| Compound | System | Functional | Remark | Quadrupole coupling C_Q of ⁶⁷Zn [MHz] |
|---|---|---|---|---|
| amorphous gallium zinc oxide with an atomic Ga:Zn ratio of 1:5 | Zn atom (bonded to 4 O; 3.60 Å from the defect) at an O vacancy holding one H (charge +1; as H on metal; the missing O was bonded to 1 Ga and 2 Zn; nearest metals Zn at 1.7 Å, Zn at 1.8 Å, Ga at 2.9 Å, Zn at 3.0 Å and Zn at 3.5 Å) | LAK on r2SCAN geometries | such values missed their lab check; a learned potential made the glass | 22.4 |